Simulation summary

| Crystal | Symmetry | Case | Functional | Remark | Result |
|---|---|---|---|---|---|
| AgIn(SO4)2 | C2/m | holes | r²SCAN+SOC | The holes are so heavy that they may hop rather than move in bands, which the calculation assumes | peak τ-scaled power factor σS²/τ at 300 K 12 ×10¹⁰ W/(m K² s); peak τ-scaled power factor σS²/τ at 600 K 11 ×10¹⁰ W/(m K² s); peak τ-scaled power factor σS²/τ at 900 K 9.6 ×10¹⁰ W/(m K² s) |
| monoclinic Ag2HgSeSiTe3 | Cm | electrons | r²SCAN+SOC | The undoped crystal's own electrons and holes change the coefficient by 10 μV/K or more up to 10¹⁸ per cm³ at 600 K and up to 10¹⁹ at 900 K, and the second set's often at heavier doping and lower temperature too. Those values hang on the gap, and on giving electrons and holes the same relaxation time. r2SCAN usually makes a gap too narrow. HSE06 gives these bands a gap of 0.83 eV | maximum S²σ/τ at 300 K for abs(S) ≥ 100 μV/K 6.1 ×10¹⁰ W/(m K² s) |
| tetragonal InPPd5 | P4/mmm | electrons | r²SCAN+SOC | The undoped crystal's own electrons and holes change the coefficient by 10 μV/K or more up to 10²¹ per cm³ at 300 K, up to 10²¹ at 600 K and up to 10²¹ at 900 K, and the second set's often at heavier doping and lower temperature too. Those values hang on the overlap, and on giving electrons and holes the same relaxation time. r2SCAN can close a real gap | peak τ-scaled power factor σS²/τ at 300 K 0.069 ×10¹⁰ W/(m K² s); peak τ-scaled power factor σS²/τ at 600 K 0.64 ×10¹⁰ W/(m K² s); peak τ-scaled power factor σS²/τ at 900 K 2.5 ×10¹⁰ W/(m K² s) |
| monoclinic B2Li2Se5 | C2/c | holes | r²SCAN+SOC | - | maximum S²σ/τ at 300 K for abs(S) ≥ 100 μV/K 11 ×10¹⁰ W/(m K² s) |
| cubic NiSi64 | P-43m | electrons | r²SCAN+SOC | The undoped crystal's own electrons and holes change the coefficient by 10 μV/K or more up to 10¹⁸ per cm³ at 600 K and up to 10¹⁹ at 900 K, and the second set's often at heavier doping and lower temperature too. Those values hang on the gap, and on giving electrons and holes the same relaxation time. HSE06 gives these bands a gap of 0.98 eV | maximum S²σ/τ at 300 K for abs(S) ≥ 100 μV/K 6.1 ×10¹⁰ W/(m K² s); maximum S²σ/τ at 600 K for abs(S) ≥ 100 μV/K 15 ×10¹⁰ W/(m K² s) |
| rhombohedral Br3Y | R-3 | holes | r²SCAN+SOC | - | peak τ-scaled power factor σS²/τ at 300 K 5.5 ×10¹⁰ W/(m K² s); peak τ-scaled power factor σS²/τ at 600 K 13 ×10¹⁰ W/(m K² s); peak τ-scaled power factor σS²/τ at 900 K 16 ×10¹⁰ W/(m K² s) |
| cubic AlGa7Sb8 | F-43m | holes | r²SCAN+SOC | The undoped crystal's own electrons and holes change the coefficient by 10 μV/K or more up to 10¹⁸ per cm³ at 600 K and up to 10¹⁹ at 900 K, and the second set's often at heavier doping and lower temperature too. Those values, of which some even have their sign reversed, hang on the gap, and on giving electrons and holes the same relaxation time. r2SCAN usually makes a gap too narrow. HSE06 gives these bands a gap of 0.76 eV | maximum S²σ/τ at 300 K for abs(S) ≥ 100 μV/K 4.2 ×10¹⁰ W/(m K² s); maximum S²σ/τ at 600 K for abs(S) ≥ 100 μV/K 14 ×10¹⁰ W/(m K² s); maximum S²σ/τ at 900 K for abs(S) ≥ 100 μV/K 33 ×10¹⁰ W/(m K² s) |
| triclinic CsSe3Sn | P-1 | electrons | r²SCAN+SOC | - | peak τ-scaled power factor σS²/τ at 300 K 4.6 ×10¹⁰ W/(m K² s); peak τ-scaled power factor σS²/τ at 600 K 15 ×10¹⁰ W/(m K² s); peak τ-scaled power factor σS²/τ at 900 K 25 ×10¹⁰ W/(m K² s) |